First-principles data

Formula; Space group; System; Theory; Remark; Substitution energy [eV]
BaNi4O8; R-3m; Sn substituting for Ni (site 1 of 2), 1 in 8; PBEsol; doubtful; -1.97
intermetallic SrAgZn2In; C2; lithium substituting for silver, 1 of 5 replaced; r2SCAN; -; 0.21
SiBi4Se7; P-3m1; germanium substituting for bismuth (site 1 of 2), 1 of 12 replaced; rVV10; -; 0.46
MgCd5S2Se4; R3; arsenic substituting for selenium (next to 3 Cd and 1 Mg), 1 of 8 replaced; r²SCAN+D3(BJ); doubtful: it includes the strain energy of another functional's geometry; 2.50
intermetallic BaPdGa6; P4/mmm; copper substituting for palladium, 1 of 4 replaced; HSE06; -; 1.45
tantalum disulfide; R-3m; platinum substituting for tantalum, 1 of 8 replaced; BEEF-vdW; doubtful: it includes the strain energy of another functional's geometry; 2.96
Ta5GaB2; Fmmm; N substituting for B, 1 in 8; PBEsol; -; 0.41
NaCl-type tin selenide; -; lead substituting for tin, 1 of 16 replaced; TM; doubtful: it includes the strain energy of another functional's geometry; -0.14
perovskite calcium stannate; -; phosphorus substituting for oxygen (next to 2 Ca and 2 Sn), 1 of 24 replaced; MACE-MPA-0 (machine-learned potential); -; 6.53
intermetallic Sc3VRu4; P4/mmm; zirconium substituting for scandium (14-fold site), 1 of 12 replaced; optB88-vdW; doubtful: it includes the strain energy of another functional's geometry; -0.16
InAsS4; I-4; gallium substituting for indium, 1 of 5 replaced; vdW-DF-C09; doubtful: it includes the strain energy of another functional's geometry; -0.36
hexagonal WSi2; P6222; Sr substituting for W, 1 in 9; LDA; doubtful: it includes the strain energy of another functional's geometry; 4.12
Ba3ScHf2O9; P-3m1; Nb substituting for Hf, 1 in 4; PBEsol; -; -0.58
Ga4Al3AsSb6; Cm; indium substituting for gallium (site 3 of 4), 1 of 12 replaced; SOGGA; doubtful: it includes the strain energy of another functional's geometry; 0.21
intermetallic MnPd12Au3; P4/mmm; copper substituting for palladium (site 5 of 5), 1 of 24 replaced; PBEsol; -; -0.16
Rb2Sb2Al2O7; P-3m1; chlorine substituting for oxygen (5-fold site), 1 of 14 replaced; WC; doubtful: it includes the strain energy of another functional's geometry; 2.44
In6P5As; Pmm2; Ru substituting for In (site 4 of 4), 1 in 12; AM05; doubtful: it includes the strain energy of another functional's geometry; 1.93
nickel gallium silicide Ni2GaSi; P4/mmm; cobalt substituting for nickel, 1 of 16 replaced; PBEsol; -; -0.06
enargite Cu3AsS4; -; zinc substituting for arsenic, 1 of 4 replaced; PBEsol; -; -0.80
brownmillerite-type dicalcium aluminate; -; silver substituting for calcium, 1 of 8 replaced; PBEsol; -; 7.05
CaCuO2; P4/mmm; K substituting for Ca, 1 in 8; r2SCAN; -; 4.20
In4AlAs3Sb2; P1; Hf substituting for In (site 2 of 4), 1 in 12; MACE-MPA-0+D3(BJ) (machine-learned potential); -; 0.77
InGaZnO4; R3m; Re substituting for Ga, 1 in 4; r²SCAN+D3(BJ)-ATM; -; 4.56
strontium platinum boride SrPt2B; P3212; chlorine substituting for boron, 1 of 9 replaced; r2SCAN; -; 0.47